r2SCAN shifted to the HSE06 gap predicts that NpHO [R-3m] has an ordinary refractive index at 589 nm of 3.72 and a RI at 589 nm (along c) of 4.02.

r2SCAN+rVV10 shifted to the HSE06 gap predicts that Zr6CI14 [Cmce, no. 64] has a refractive index n along [100] at λ = 589 nm of 3.74, a refractive index nb at 589 nm of 3.21 and a RI at 589 nm (along c) of 3.72.